First-principles data

(100) face of bare copper, ordered monolayer of the thiol C4H10S (R-SH → RS* + ½ H2, R = butyl), 5.26 molecules per nm², 2 per cell
functional: rev-vdW-DF2
remark: this kind of calculation missed its lab check; without the metal adatoms that real thiolates bind; such changes were mostly too negative
work function shift relative to the uncoated surface: -1.80 eV